First-principles data

When h-BN monolayer (free-standing) with a four-atom hole from one N and its three neighbours, 6 rim atoms swapped for O, plus one B atom (at the top of the permeation barrier) is calculated with r2SCAN+rVV10 (remark: the top is that of leaving the landing site, not of the opening itself; changing places with one of the sheet's atoms may be far easier), the energy penalty for distortion of the host sheet is 0.01 eV and the net magnetic moment is 1 Bohr magnetons.